Relaxed structures from a DFT study of these cases:
- N on O's site with added F near the interface of amorphous HfO2 on amorphous In2O3
- N on O's site near the interface of amorphous HfO2 on amorphous In2O3

They can include metastable forms and reference structures, such as a clean host or a free molecule. Learned potentials proposed many of the starting structures, and made any amorphous part.

A periodic cell (FHf40In52NO157, net moment 2 μB), relaxed in r2SCAN:
251
Lattice="11 0 0 0 11 0 0 0 26.2338" pbc="T T T"
O 10.913 9.479 0.036
O 0.049 4.527 0.211
Hf 5.351 5.529 0.209
O 5.85 9.517 0.238
O 9.528 7.197 0.323
Hf 7.753 8.201 0.261
O 1.098 0.826 0.547
In 9.822 0.227 0.595
O 7.723 0.89 0.706
O 3.764 6.587 0.654
In 1.677 5.751 0.863
O 2.756 3.712 0.989
O 2.783 9.657 1.161
In 0.752 2.901 1.349
In 5.747 0.412 1.372
In 4.409 8.397 1.548
O 3.79 1.29 1.583
O 8.7 9.473 1.662
O 9.911 1.97 1.826
O 6.563 7.526 1.878
In 7.968 2.913 1.996
O 5.556 4.8 2.041
In 10.667 8.459 2.014
O 1.326 7.265 2.367
In 2.155 0.171 2.478
O 6.089 2.157 2.557
In 4.183 3.192 2.632
O 0.87 4.658 2.69
O 8.281 4.737 3.097
O 0.247 10.227 3.198
O 5.673 10.245 3.189
O 1.358 1.958 3.275
In 7.489 9.114 3.34
In 6.592 6.014 3.437
O 4.178 7.724 3.541
In 10.21 5.469 3.685
O 9.641 7.547 3.673
In 10.279 1.41 3.864
O 8.245 1.976 3.99
In 2.4 6.647 4.041
O 3.393 4.689 4.149
In 6.352 1.032 4.492
O 2.744 10.617 4.531
O 4.294 2.206 4.552
In 1.507 3.668 4.555
O 10.369 3.425 4.699
O 6.96 7.655 4.712
O 7.955 10.429 4.884
In 4.393 9.235 4.99
O 0.889 5.662 5.244
In 0.911 9.76 5.235
In 8.304 3.651 5.373
O 6.401 5.096 5.363
O 2.268 8.122 5.617
O 10.71 0.559 5.707
In 4.747 3.909 5.737
O 9.139 5.581 5.735
In 8.897 7.628 5.697
O 5.157 10.988 6.038
In 3.24 1.055 6.086
O 6.719 2.503 6.103
O 1.81 2.718 6.42
O 10.387 8.947 6.51
In 8.98 10.632 6.628
O 4.718 8.256 6.871
In 10.746 5.055 6.986
In 6.1 6.522 7.028
O 4.24 5.472 7.159
O 7.635 8.004 7.342
O 4.245 2.584 7.363
O 9.689 3.172 7.407
In 2.877 7.092 7.374
In 0.32 1.653 7.504
O 1.905 10.969 7.501
In 6.017 1.504 7.745
O 1.638 5.269 8.016
O 7.432 10.916 8.022
O 10.166 6.591 8.339
In 5.858 9.433 8.315
O 10.121 0.132 8.383
In 2.892 3.686 8.463
O 7.356 5.194 8.552
In 0.237 9.258 8.6
O 4.694 0.216 8.829
O 1.795 7.874 8.98
In 8.281 7.121 9.167
O 5.87 7.502 9.2
O 1.504 2.217 9.301
In 8.671 3.478 9.283
O 6.633 2.464 9.536
In 2.65 0.331 9.557
In 0.694 6.019 9.749
O 9.5 8.865 9.754
O 10.443 4.343 9.919
In 8.616 10.835 9.971
O 4.018 4.326 10.06
In 6.031 4.577 10.076
O 1.104 10.186 10.433
O 6.623 9.984 10.454
O 9.325 1.801 10.63
F 3.878 9.582 10.631
In 5.537 0.812 10.77
In 0.333 2.855 11.047
O 3.581 1.296 11.219
In 5.593 7.988 11.208
O 7.818 4.266 11.276
O 7.851 7.311 11.258
In 2.032 8.621 11.407
O 1.625 4.691 11.498
O 0.424 7.157 11.457
O 3.52 7.239 11.605
O 5.696 5.841 11.759
In 9.639 8.245 11.863
In 3.646 5.191 12.006
O 8.933 10.261 12.075
O 6.721 1.115 12.415
In 8.246 2.581 12.396
O 0.94 1.558 12.689
In 7.611 5.802 12.781
O 10.23 3.642 12.856
In 0.201 5.488 12.937
In 3.022 2.128 13.033
O 4.488 3.544 13.124
O 5.736 8.786 13.184
In 10.51 10.997 13.204
In 7.2 10.267 13.322
O 9.458 6.713 13.423
N 3.086 8.741 13.436
O 0.084 9.021 13.356
O 9.238 1.531 13.976
O 7.24 3.587 14.177
O 1.615 3.857 14.198
O 3.952 5.874 14.196
O 3.65 0.854 14.532
Hf 0.122 2.6 14.582
O 6.495 6.193 14.556
Hf 4.693 7.811 14.738
O 8.642 9.174 14.741
In 2.232 10.288 14.734
Hf 5.351 4.261 14.829
O 0.74 6.357 14.766
O 0.524 0.489 15.068
Hf 10.425 8.001 15.113
O 6.897 0.335 15.162
Hf 2.386 5.424 15.531
Hf 7.949 2.193 15.595
O 9.703 3.587 15.652
O 1.226 8.744 15.703
O 3.582 3.769 15.939
O 6.17 8.39 15.95
O 3.855 9.66 16.015
Hf 4.913 0.52 16.177
O 5.912 2.555 16.221
O 9.217 6.459 16.259
O 3.368 7.092 16.307
Hf 7.192 6.8 16.503
Hf 8.092 10.042 16.518
O 9.153 0.803 16.556
O 0.91 2.379 16.583
O 5.751 5.29 16.71
O 10.075 9.345 16.9
Hf 9.414 4.68 17.301
Hf 0.111 0.689 17.368
O 1.749 4.993 17.39
Hf 2.326 8.464 17.374
O 8.055 3.174 17.471
O 6.238 10.657 17.481
O 3.674 1.093 17.605
Hf 2.583 3.045 17.652
O 7.871 8.312 17.791
O 1.549 10.34 17.863
Hf 6.267 3.929 18.019
O 0.698 7.443 18.149
O 7.674 5.561 18.275
O 4.425 3.368 18.544
O 10.627 4.399 18.797
Hf 9.957 8.564 18.825
O 8.483 10.339 18.797
O 1.522 1.598 18.941
O 10.113 1.483 19.009
Hf 6.575 9.608 19.132
O 3.206 8.958 19.204
Hf 2.939 0.071 19.379
Hf 1.236 5.774 19.39
O 5.851 7.767 19.415
O 2.15 3.825 19.629
O 3.175 6.21 19.61
O 9.084 7.142 19.917
O 4.977 10.653 19.911
Hf 0.265 2.859 20.117
O 6.14 4.426 20.095
Hf 7.157 6.354 20.266
O 10.514 9.835 20.257
Hf 8.956 0.54 20.402
Hf 4.109 3.587 20.516
O 7.213 1.734 20.565
Hf 4.046 7.599 20.582
O 0.539 7.367 20.693
O 3.68 1.626 20.783
O 7.203 10.167 21.046
O 0.326 4.867 21.179
O 1.959 10.655 21.206
O 9.599 2.42 21.302
O 8.457 5.073 21.306
Hf 5.647 0.703 21.542
O 5.506 6.613 21.611
Hf 7.467 3.421 21.811
Hf 0.87 9.031 21.784
O 3.231 4.657 21.949
Hf 9.908 6.487 21.865
O 1.116 2.395 21.964
O 7.83 7.536 22
O 5.396 2.785 22.142
O 2.797 7.95 22.127
O 9.331 0.058 22.344
O 10.031 8.473 22.675
O 4.271 10.845 22.717
Hf 2.5 0.999 22.811
Hf 8.062 9.504 22.886
Hf 1.334 4.392 23.01
Hf 10.252 1.7 23.247
O 6.502 4.715 23.214
O 0.548 6.36 23.302
O 6.795 0.252 23.478
O 8.232 2.703 23.472
Hf 6.627 6.716 23.487
Hf 4.458 4.35 23.586
O 6.202 8.75 23.668
O 0.829 0.498 23.77
O 2.999 2.768 23.799
O 10.741 3.581 23.915
O 9.051 6.264 23.92
O 1.179 8.933 23.885
Hf 2.657 7.248 24.126
O 4.687 6.338 24.192
O 2.568 5.186 24.411
Hf 5.058 10.249 24.542
Hf 10.482 7.821 24.753
O 8.61 9.007 24.817
O 3.153 0.382 24.851
O 9.37 1.053 24.974
O 3.558 8.874 24.951
Hf 7.439 1.734 25.078
In 9.409 4.655 25.235
O 5.488 1.115 25.525
O 4.962 3.83 25.495
O 6.87 6.568 25.601
Hf 1.817 10.053 25.599
O 1.286 7.285 25.69
In 3.522 2.206 25.87
O 7.89 3.528 26.13

A periodic cell (FHf40In52NO157, charge +3, net moment 1 μB), relaxed in r2SCAN:
251
Lattice="11 0 0 0 11 0 0 0 26.2338" pbc="T T T"
O 10.896 9.507 0.037
Hf 7.732 8.151 0.271
O 5.817 9.468 0.286
O 10.985 4.56 0.404
Hf 5.611 5.476 0.358
O 9.53 7.207 0.352
O 3.909 6.442 0.488
In 9.815 0.236 0.648
O 1.054 0.847 0.559
In 1.793 5.695 0.646
O 7.716 0.881 0.733
O 2.726 3.699 0.989
O 2.786 9.7 1.12
In 5.712 0.348 1.403
In 0.76 2.903 1.392
In 4.273 8.281 1.402
O 3.769 1.29 1.58
O 6.523 7.159 1.647
O 8.644 9.396 1.696
O 9.898 1.997 1.876
In 10.725 8.36 1.935
In 7.921 2.864 2.049
O 5.56 4.607 2.124
O 1.539 7.305 2.093
In 2.12 0.175 2.452
O 6.084 2.029 2.632
In 4.163 3.079 2.696
O 1.003 4.805 2.869
O 8.215 4.692 3.12
O 0.187 10.222 3.079
O 5.604 10.175 3.239
O 1.366 1.982 3.283
O 4.255 7.501 3.39
In 7.471 9.191 3.359
In 6.456 5.962 3.457
In 10.133 5.37 3.594
In 2.348 6.47 3.81
O 9.996 7.485 3.753
In 10.289 1.435 3.897
O 8.248 1.952 4.064
O 3.472 4.536 4.174
In 6.313 0.959 4.54
O 7.118 7.589 4.531
O 2.67 10.562 4.474
O 4.307 2.011 4.619
In 1.55 3.639 4.642
O 10.412 3.449 4.74
In 4.221 9.065 4.827
In 0.782 9.615 5.049
O 7.839 10.424 4.973
O 2.217 8.069 5.309
In 8.255 3.609 5.397
O 6.356 5.029 5.387
O 1.235 5.617 5.556
O 10.682 0.473 5.684
O 9.177 5.511 5.659
In 8.924 7.538 5.665
In 4.757 3.729 5.793
In 3.166 0.889 6.086
O 6.662 2.426 6.155
O 5.083 10.72 6.152
O 1.794 2.598 6.443
O 10.336 8.904 6.483
O 4.579 7.939 6.63
In 8.948 10.581 6.661
In 10.7 4.928 6.962
In 5.981 6.378 7.023
In 2.564 6.748 7.015
O 4.138 5.22 7.247
O 7.519 7.926 7.199
O 4.186 2.334 7.409
O 9.595 3.088 7.383
In 0.277 1.572 7.496
O 1.859 10.893 7.525
In 5.982 1.361 7.779
In 5.694 9.368 7.829
O 1.485 5.03 8.114
O 7.379 10.783 8.101
O 10.014 6.495 8.265
O 10.081 0.074 8.395
In 2.86 3.573 8.41
O 7.238 5.233 8.508
In 0.274 9.217 8.511
O 1.67 7.681 8.679
O 4.693 10.992 8.985
In 8.192 7.172 9.073
O 5.847 7.77 9.163
O 1.433 2.147 9.306
In 8.61 3.454 9.251
In 2.644 0.362 9.505
O 6.621 2.465 9.467
In 0.557 6.013 9.686
O 9.457 8.836 9.775
O 10.301 4.321 9.99
In 5.952 4.587 10.001
In 8.611 10.812 10.016
O 4.033 3.932 10.081
O 1.2 10.084 10.266
O 9.238 1.793 10.618
In 5.556 1.019 10.755
O 6.626 10.178 10.916
In 0.304 2.814 11.041
O 3.581 1.168 11.246
O 7.718 7.246 11.238
In 5.731 8.152 11.178
O 7.623 4.322 11.296
O 1.543 4.712 11.353
O 0.261 7.104 11.436
O 5.385 6.005 11.498
In 3.54 5.03 11.798
In 1.529 8.803 11.769
O 3.377 7.757 11.902
In 9.444 8.205 11.875
O 8.898 10.259 12.206
In 8.293 2.684 12.374
O 6.563 1.476 12.516
O 0.976 1.664 12.738
O 10.205 3.678 12.834
In 7.355 5.788 12.811
In 0.173 5.479 12.885
In 3.048 2.04 13.037
F 2.549 10.154 13.027
In 7.009 10.551 13.147
O 4.364 3.676 13.215
N 3.388 7.494 13.24
O 5.738 8.898 13.211
O 0.033 8.88 13.268
O 2.833 6.303 13.455
O 9.255 6.741 13.495
In 10.212 10.768 13.726
O 9.237 1.619 13.966
O 7.311 3.782 14.186
O 1.634 3.936 14.155
O 5.719 6.11 14.225
Hf 0.18 2.63 14.538
O 3.705 1.045 14.737
Hf 5.401 4.197 14.894
O 0.501 6.158 14.87
Hf 4.975 7.987 14.854
O 9.053 9.407 15.003
O 0.501 0.559 15.132
Hf 10.358 7.801 15.091
In 2.266 10.504 15.069
O 7.011 0.384 15.191
Hf 2.29 5.406 15.513
Hf 8.051 2.331 15.572
O 9.763 3.683 15.617
O 1.152 8.714 15.604
O 4.044 9.618 15.833
O 3.649 3.936 15.934
O 6.615 8.282 15.87
O 3.444 7.055 16.049
Hf 5.074 0.617 16.2
O 6.006 2.58 16.242
O 9.276 1.016 16.52
O 1.053 2.466 16.529
O 9.188 6.61 16.489
O 6.079 5.324 16.69
Hf 8.265 10.28 16.695
Hf 7.25 7.021 17.21
Hf 2.368 8.435 17.208
Hf 9.497 4.713 17.307
Hf 0.193 0.746 17.43
O 1.804 5.066 17.388
O 10.279 9.868 17.415
O 6.151 10.431 17.437
O 8.149 3.209 17.479
O 1.878 10.477 17.471
O 3.891 1.198 17.688
Hf 2.664 3.082 17.669
O 8.243 8.606 18.029
Hf 6.401 3.981 18.098
O 0.797 7.454 18.056
O 4.503 3.548 18.523
O 7.861 5.475 18.517
O 10.725 4.43 18.772
O 8.143 10.932 18.77
O 1.609 1.599 18.918
O 6.147 7.617 18.972
Hf 10.214 8.525 18.978
O 3.181 9.026 18.987
O 10.198 1.561 19.064
Hf 6.653 9.649 19.195
Hf 3.05 0.107 19.307
Hf 1.341 5.818 19.388
O 2.231 3.858 19.606
O 3.214 6.385 19.609
O 9.091 7.224 20.032
Hf 0.318 2.922 20.135
O 4.949 10.325 20.127
O 6.173 4.469 20.188
O 10.458 9.96 20.305
Hf 8.974 0.665 20.436
Hf 7.23 6.371 20.428
Hf 4.205 3.602 20.526
Hf 4.014 7.894 20.508
O 3.894 1.608 20.648
O 0.533 7.541 20.554
O 7.207 1.817 20.672
O 0.393 4.931 21.142
O 7.293 10.196 21.096
O 1.999 10.739 21.144
O 9.649 2.492 21.365
O 8.569 5.079 21.353
O 5.552 7.048 21.416
Hf 5.712 0.701 21.628
Hf 0.88 9.159 21.8
O 1.207 2.462 21.939
Hf 7.484 3.491 21.887
O 3.283 4.685 21.924
Hf 9.988 6.515 21.896
O 2.781 8.138 22.016
O 7.889 7.51 22.149
O 5.401 2.813 22.248
O 9.346 0.141 22.418
O 10.057 8.527 22.684
Hf 2.513 1.059 22.823
O 4.266 10.934 22.771
Hf 8.134 9.562 22.923
Hf 1.411 4.426 22.99
O 6.435 4.935 23.011
O 0.801 6.477 23.091
Hf 10.267 1.771 23.311
O 6.811 0.391 23.502
Hf 6.408 6.924 23.451
O 8.26 2.897 23.603
Hf 4.472 4.403 23.594
O 6.19 8.933 23.636
O 0.841 0.553 23.755
O 3.019 2.822 23.797
O 4.515 6.478 23.856
O 1.181 9.026 23.869
O 10.859 3.629 23.975
O 9.41 6.247 23.976
Hf 2.6 7.297 24.022
O 2.553 5.209 24.478
Hf 5.014 10.314 24.591
Hf 10.481 7.882 24.762
O 8.595 9.016 24.844
O 3.134 0.461 24.883
O 3.53 8.921 24.935
O 9.377 1.142 25.032
Hf 7.433 1.786 25.126
In 9.437 4.631 25.283
O 6.89 6.583 25.408
O 5.048 3.901 25.474
O 5.488 1.138 25.592
O 1.267 7.294 25.616
Hf 1.796 10.12 25.587
In 3.571 2.279 25.871
O 7.825 3.617 26.22

A periodic cell (FHf40In52NO157, charge +1, net moment 1 μB), relaxed in r2SCAN:
251
Lattice="11 0 0 0 11 0 0 0 26.2338" pbc="T T T"
O 10.928 9.454 0.049
O 0.016 4.444 0.096
O 5.86 9.508 0.238
Hf 5.422 5.538 0.257
O 9.541 7.179 0.333
Hf 7.766 8.176 0.252
In 9.795 0.176 0.586
O 1.096 0.782 0.551
O 7.712 0.867 0.689
O 3.809 6.575 0.651
In 1.76 5.736 0.829
O 2.709 3.696 0.98
O 2.798 9.636 1.173
In 0.76 2.787 1.305
In 5.741 0.392 1.373
O 3.778 1.286 1.577
In 4.433 8.389 1.56
O 8.708 9.454 1.652
O 9.899 1.924 1.81
O 6.542 7.441 1.821
In 7.96 2.894 2.019
In 10.7 8.43 2.015
O 5.532 4.764 2.077
O 0.607 4.643 2.412
O 1.356 7.212 2.366
In 2.171 0.137 2.5
O 6.085 2.117 2.569
In 4.172 3.164 2.63
O 8.223 4.718 3.128
O 0.267 10.203 3.214
O 5.684 10.195 3.172
O 1.365 1.957 3.256
In 7.532 9.104 3.335
In 6.541 6.015 3.463
O 4.211 7.686 3.556
In 10.143 5.473 3.665
O 9.617 7.558 3.661
In 10.272 1.37 3.849
O 8.25 1.957 3.993
O 3.311 4.662 4.092
In 2.414 6.664 4.065
In 6.363 1.015 4.488
O 4.271 2.205 4.547
In 1.47 3.639 4.542
O 2.772 10.583 4.529
O 10.361 3.411 4.631
O 6.956 7.67 4.697
O 7.975 10.422 4.877
In 4.449 9.217 4.984
O 0.844 5.627 5.132
In 0.936 9.761 5.278
In 8.306 3.632 5.381
O 6.367 5.107 5.38
O 2.255 8.092 5.645
O 10.716 0.555 5.701
In 4.727 3.896 5.728
O 9.13 5.572 5.736
In 8.884 7.624 5.703
O 5.176 10.983 6.015
In 3.246 1.04 6.078
O 6.698 2.507 6.084
O 1.796 2.713 6.409
O 10.386 8.931 6.513
In 8.993 10.624 6.629
O 4.729 8.241 6.867
In 10.741 5.052 6.983
In 6.09 6.485 7.072
O 4.215 5.447 7.152
O 4.236 2.562 7.353
O 9.669 3.155 7.359
In 2.899 7.096 7.405
O 7.628 7.985 7.352
In 0.321 1.638 7.506
O 1.911 10.943 7.456
In 6.016 1.485 7.724
O 1.625 5.267 7.982
O 7.445 10.912 8.009
O 10.181 6.601 8.335
In 5.883 9.406 8.312
O 10.14 0.104 8.386
In 2.877 3.675 8.44
O 7.357 5.171 8.544
In 0.222 9.205 8.617
O 4.701 0.184 8.799
O 1.809 7.845 9.012
In 8.292 7.094 9.171
O 5.848 7.456 9.186
O 1.514 2.187 9.288
In 8.667 3.443 9.262
In 2.657 0.291 9.521
O 6.633 2.44 9.516
O 10.461 4.299 9.839
In 0.697 5.995 9.757
O 9.494 8.845 9.77
O 4.01 4.309 10.037
In 8.629 10.816 9.975
In 6.029 4.543 10.069
O 6.639 9.947 10.412
O 1.122 10.155 10.423
O 9.332 1.781 10.618
F 3.897 9.508 10.575
In 5.558 0.771 10.741
In 0.335 2.847 11.036
O 3.599 1.23 11.182
O 7.848 7.279 11.249
In 5.616 7.959 11.192
O 7.825 4.238 11.251
In 2.056 8.594 11.408
O 1.609 4.688 11.472
O 0.426 7.15 11.465
O 5.69 5.802 11.748
O 3.547 7.225 11.71
In 9.63 8.228 11.883
In 3.635 5.144 11.989
O 8.931 10.253 12.091
O 6.726 1.091 12.394
In 8.249 2.559 12.385
O 0.96 1.565 12.688
O 10.226 3.633 12.828
In 7.617 5.758 12.772
In 3.055 2.043 12.991
In 0.204 5.483 12.961
O 4.474 3.493 13.107
O 5.761 8.78 13.148
In 10.52 0.001 13.21
O 9.444 6.689 13.422
O 0.049 9.016 13.383
In 7.204 10.271 13.357
N 3.095 8.761 13.465
O 9.241 1.534 13.981
O 7.231 3.595 14.16
O 1.563 3.922 14.205
O 3.933 5.791 14.173
O 3.694 0.826 14.524
O 6.461 6.212 14.511
Hf 0.122 2.615 14.585
Hf 4.733 7.688 14.612
Hf 5.322 4.225 14.825
O 0.728 6.394 14.783
O 8.592 9.151 14.79
In 2.24 10.298 14.759
O 0.539 0.514 15.073
Hf 10.42 8.014 15.144
O 6.901 0.362 15.18
Hf 2.367 5.443 15.539
Hf 7.948 2.221 15.596
O 9.699 3.615 15.644
O 1.206 8.783 15.729
O 3.558 3.764 15.941
O 6.025 8.351 15.949
Hf 4.895 0.534 16.226
O 5.909 2.583 16.233
O 3.355 7.141 16.216
O 3.739 9.799 16.225
O 9.203 6.485 16.26
Hf 7.167 6.844 16.487
Hf 8.112 10.094 16.545
O 9.166 0.849 16.573
O 0.908 2.409 16.593
O 5.75 5.306 16.676
O 10.072 9.376 16.926
Hf 9.41 4.713 17.295
Hf 0.113 0.728 17.397
O 1.762 5.031 17.408
Hf 2.381 8.524 17.356
O 8.054 3.209 17.471
O 6.253 10.685 17.494
O 3.674 1.168 17.654
Hf 2.579 3.072 17.673
O 7.829 8.353 17.766
O 1.503 10.354 17.944
Hf 6.263 3.966 18.011
O 0.713 7.47 18.151
O 7.654 5.602 18.263
O 4.416 3.45 18.556
O 10.624 4.434 18.8
Hf 10.013 8.594 18.846
O 8.496 10.359 18.821
O 10.103 1.526 19.037
O 1.509 1.636 18.963
Hf 6.586 9.633 19.144
O 3.214 8.983 19.227
Hf 2.933 0.102 19.389
Hf 1.24 5.812 19.379
O 5.853 7.798 19.434
O 3.187 6.221 19.625
O 2.144 3.856 19.657
O 9.093 7.169 19.902
O 4.985 10.698 19.91
Hf 0.257 2.904 20.135
O 6.163 4.442 20.105
Hf 7.166 6.376 20.248
O 10.519 9.871 20.298
Hf 8.965 0.562 20.423
Hf 4.112 3.638 20.527
O 7.233 1.767 20.599
Hf 4.047 7.624 20.582
O 0.539 7.412 20.689
O 3.687 1.671 20.801
O 7.208 10.203 21.066
O 0.317 4.9 21.196
O 1.973 10.688 21.226
O 8.46 5.104 21.311
O 9.602 2.457 21.352
Hf 5.649 0.743 21.535
O 5.513 6.616 21.603
Hf 7.484 3.454 21.833
Hf 9.92 6.523 21.847
Hf 0.883 9.063 21.804
O 1.112 2.434 21.998
O 3.235 4.694 21.982
O 7.837 7.573 21.99
O 2.804 7.98 22.134
O 5.412 2.825 22.159
O 9.341 0.094 22.376
O 10.043 8.493 22.69
O 4.295 10.878 22.729
Hf 2.518 1.025 22.816
Hf 8.082 9.524 22.892
Hf 1.354 4.427 23.019
O 6.519 4.741 23.247
Hf 10.286 1.716 23.267
O 0.577 6.386 23.297
O 6.827 0.3 23.503
Hf 6.601 6.755 23.451
O 8.291 2.837 23.561
Hf 4.476 4.372 23.609
O 6.213 8.79 23.663
O 0.842 0.503 23.767
O 3.03 2.784 23.811
O 9.082 6.271 23.896
O 1.185 8.935 23.91
O 10.821 3.587 24.036
Hf 2.67 7.258 24.119
O 4.676 6.376 24.161
O 2.568 5.195 24.454
Hf 5.058 10.259 24.55
Hf 10.497 7.802 24.761
O 8.623 9.004 24.826
O 3.152 0.389 24.859
O 9.386 1.071 24.987
O 3.566 8.883 24.957
Hf 7.44 1.71 25.076
In 9.224 4.585 25.095
O 5.482 1.126 25.536
O 4.96 3.869 25.528
O 6.906 6.556 25.553
Hf 1.83 10.05 25.608
O 1.295 7.26 25.703
In 3.553 2.216 25.862
O 7.821 3.53 26.182

A periodic cell (FHf40In52NO157, charge -1, net moment 1 μB), relaxed in r2SCAN:
251
Lattice="11 0 0 0 11 0 0 0 26.2338" pbc="T T T"
O 10.909 9.482 0.04
O 0.041 4.54 0.241
Hf 5.379 5.544 0.231
Hf 7.744 8.2 0.245
O 5.856 9.52 0.228
O 9.523 7.185 0.297
In 9.825 0.231 0.594
O 1.094 0.828 0.553
O 3.779 6.588 0.646
O 7.727 0.887 0.707
In 1.695 5.755 0.841
O 2.753 3.712 0.99
O 2.795 9.664 1.156
In 5.747 0.411 1.37
In 0.755 2.91 1.367
O 3.79 1.294 1.584
In 4.414 8.399 1.557
O 8.699 9.448 1.658
O 9.91 1.973 1.83
O 6.544 7.48 1.833
In 7.967 2.918 2.01
O 5.558 4.779 2.05
In 10.678 8.443 2.008
O 1.366 7.28 2.337
In 2.155 0.168 2.478
O 6.095 2.142 2.564
In 4.185 3.181 2.643
O 0.912 4.677 2.71
O 8.295 4.752 3.058
O 0.244 10.221 3.187
O 5.66 10.215 3.16
O 1.362 1.955 3.273
In 7.483 9.116 3.325
In 6.596 5.995 3.44
O 4.201 7.68 3.534
In 10.218 5.433 3.695
O 9.698 7.515 3.671
In 10.275 1.395 3.861
O 8.244 1.988 4.007
In 2.401 6.609 4.014
O 3.414 4.659 4.161
In 6.353 1.014 4.501
O 2.745 10.599 4.517
O 4.307 2.175 4.556
In 1.519 3.651 4.575
O 10.379 3.408 4.678
O 7.001 7.642 4.671
O 7.965 10.438 4.855
In 4.375 9.188 4.994
In 0.919 9.738 5.227
O 0.916 5.64 5.274
In 8.328 3.614 5.435
O 6.424 5.076 5.372
O 2.301 8.103 5.575
O 10.712 0.542 5.697
O 9.164 5.549 5.743
In 8.918 7.595 5.677
In 4.774 3.869 5.752
O 5.159 10.936 6.02
In 3.25 1.019 6.087
O 6.709 2.478 6.125
O 1.819 2.682 6.417
O 10.395 8.926 6.483
In 8.995 10.599 6.612
O 4.744 8.192 6.859
In 10.761 5.04 7.028
In 6.123 6.458 7.082
O 4.256 5.411 7.175
In 2.887 7.034 7.334
O 7.666 7.975 7.313
O 4.247 2.528 7.37
O 9.681 3.14 7.377
In 0.329 1.626 7.499
O 1.905 10.946 7.481
In 6.019 1.468 7.778
O 1.661 5.216 8.029
O 7.445 10.891 7.981
In 5.909 9.379 8.276
O 10.133 0.106 8.377
O 10.187 6.578 8.357
In 2.912 3.642 8.487
O 7.375 5.141 8.554
In 0.261 9.238 8.604
O 4.681 0.133 8.815
O 1.777 7.845 8.857
In 8.303 7.103 9.167
O 5.962 7.446 9.169
O 1.498 2.179 9.299
In 8.694 3.435 9.281
O 6.686 2.399 9.544
In 2.64 0.308 9.553
In 0.757 6.029 9.761
O 9.527 8.853 9.752
O 10.482 4.319 9.85
In 8.624 10.808 9.968
O 4.067 4.182 10.086
In 6.062 4.5 10.097
O 6.675 9.909 10.378
O 1.194 10.088 10.432
O 9.354 1.762 10.641
In 5.49 0.634 10.789
F 4.035 9.651 10.842
In 0.331 2.862 11.052
O 3.523 7.098 11.102
O 3.578 1.304 11.196
In 5.556 7.89 11.179
O 7.858 4.208 11.266
O 7.904 7.278 11.251
O 1.628 4.657 11.493
O 0.48 7.154 11.477
In 2.16 8.569 11.508
O 5.749 5.786 11.783
In 3.658 5.232 11.94
In 9.685 8.236 11.855
O 8.929 10.241 12.084
O 6.698 1.004 12.395
In 8.205 2.498 12.379
O 0.948 1.573 12.708
In 7.693 5.768 12.743
O 10.219 3.652 12.847
In 3.037 2.139 13.005
In 0.239 5.486 12.958
O 4.424 3.618 13.142
In 10.505 0.006 13.209
O 5.71 8.711 13.162
In 7.19 10.18 13.347
O 9.505 6.71 13.426
O 0.036 9.032 13.394
N 2.986 8.902 13.458
O 9.238 1.529 13.978
O 7.168 3.421 14.12
O 1.573 3.921 14.223
O 3.999 5.998 14.21
O 3.661 0.952 14.579
Hf 0.099 2.634 14.578
O 6.735 5.976 14.589
In 2.213 10.368 14.736
Hf 5.38 4.287 14.809
O 0.773 6.41 14.775
Hf 4.504 7.986 14.761
O 8.596 9.144 14.771
O 0.499 0.533 15.096
Hf 10.43 8.01 15.126
O 6.878 0.338 15.165
Hf 2.409 5.462 15.536
Hf 7.928 2.195 15.601
O 9.66 3.613 15.636
O 1.196 8.803 15.742
O 3.576 3.809 15.941
O 6.115 8.364 15.878
O 3.824 9.719 16.081
Hf 4.891 0.572 16.194
O 5.897 2.586 16.254
O 9.241 6.497 16.3
O 3.319 7.144 16.347
Hf 7.165 6.807 16.444
Hf 8.072 10.061 16.523
O 9.133 0.819 16.571
O 0.878 2.428 16.597
O 5.697 5.336 16.711
O 10.054 9.389 16.914
Hf 9.398 4.708 17.296
Hf 0.089 0.725 17.367
O 1.737 5.033 17.391
Hf 2.279 8.518 17.397
O 8.032 3.207 17.47
O 6.222 10.671 17.482
O 3.652 1.137 17.629
Hf 2.562 3.089 17.649
O 7.829 8.34 17.776
O 1.518 10.387 17.902
Hf 6.238 3.967 18.003
O 0.668 7.477 18.176
O 7.648 5.59 18.258
O 4.401 3.408 18.554
O 10.61 4.427 18.801
Hf 9.918 8.591 18.812
O 8.461 10.358 18.812
O 10.092 1.509 19.019
O 1.503 1.642 18.952
Hf 6.555 9.634 19.133
O 3.175 8.996 19.24
Hf 2.919 0.113 19.389
Hf 1.215 5.804 19.393
O 5.83 7.797 19.426
O 2.131 3.861 19.638
O 3.158 6.232 19.619
O 9.078 7.148 19.909
O 4.963 10.696 19.91
Hf 0.247 2.89 20.121
O 6.13 4.447 20.093
Hf 7.147 6.373 20.241
O 10.493 9.844 20.262
Hf 8.943 0.562 20.41
Hf 4.092 3.622 20.521
O 7.204 1.756 20.575
Hf 4.03 7.622 20.581
O 0.538 7.376 20.718
O 3.66 1.661 20.797
O 7.183 10.194 21.056
O 0.303 4.887 21.191
O 1.935 10.693 21.219
O 9.585 2.446 21.311
O 8.435 5.099 21.308
Hf 5.633 0.731 21.543
O 5.498 6.622 21.603
Hf 7.453 3.444 21.814
Hf 0.857 9.054 21.779
Hf 9.896 6.506 21.863
O 1.099 2.424 21.978
O 3.213 4.684 21.964
O 7.821 7.567 21.989
O 5.383 2.811 22.144
O 2.793 7.978 22.132
O 9.325 0.081 22.352
O 10.024 8.493 22.675
O 4.262 10.868 22.721
Hf 2.487 1.023 22.819
Hf 8.053 9.524 22.885
Hf 1.319 4.415 23.021
O 6.491 4.728 23.225
Hf 10.242 1.731 23.253
O 0.543 6.381 23.312
O 6.788 0.27 23.489
O 8.218 2.714 23.473
Hf 6.612 6.732 23.461
Hf 4.448 4.371 23.598
O 6.196 8.768 23.667
O 0.819 0.53 23.786
O 2.995 2.787 23.81
O 10.726 3.61 23.934
O 9.049 6.28 23.907
O 1.171 8.96 23.882
Hf 2.655 7.266 24.12
O 4.672 6.364 24.173
O 2.554 5.203 24.431
Hf 5.055 10.266 24.542
Hf 10.481 7.837 24.743
O 8.609 9.025 24.815
O 3.148 0.397 24.858
O 3.555 8.891 24.945
O 9.368 1.074 24.981
Hf 7.439 1.75 25.085
In 9.402 4.701 25.264
O 5.486 1.132 25.533
O 4.961 3.857 25.506
O 6.877 6.571 25.569
Hf 1.816 10.063 25.601
O 1.288 7.311 25.688
In 3.526 2.22 25.875
O 7.887 3.543 26.139
